* Mg(ClO4)2·2H2O (space group #12), (100) facet, O-terminated, with O and 2 H beneath: r2SCAN+rVV10 surface energy 0.13 J/m2
* NdNi2As2 (space group #139), (101) facet, As-terminated, with Ni beneath: r²SCAN surface energy 1.10 J/m2
* BaSi6ON8 (space group Imm2), (110) surface, ending in half a plane of Ba over N: r²SCAN surface energy 1.89 J/m2
* β-GaAlO3, (100) facet, O-terminated, with AlO beneath: r²SCAN surface energy 0.84 J/m2